DFT results

When Pt3S2Se4 (P3m1, No. 156) is calculated with r2SCAN+rVV10, the incompressibility is 46 GPa.
When Ba2In2O5 (I-42m) is calculated with SevenNet-l3i5 (machine-learned potential), the incompressibility is 86 GPa.
When BaZrWO6 (P312, No. 149) is calculated with GGA-PBEsol, the incompressibility is 91 GPa.
We ran PET-OMat-S (machine-learned potential) on WRu2Ge (P4/mmm, No. 123) and found that its incompressibility is 248 GPa.
We ran HSE on Nb2BAs (P63/mmc) and found that its incompressibility is 210 GPa.
When Ca8N2Bi2TeSe (Amm2, No. 38) is calculated with MACE-MPA-0 (machine-learned potential), the incompressibility is 46 GPa.
We ran SevenNet-0 (machine-learned potential) on NbTaC (P21/m, No. 11) and found that its incompressibility is 234 GPa.
We ran GGA-PBEsol on HfTi2Fe3Al6 (Imm2, No. 44) and found that its incompressibility is 155 GPa.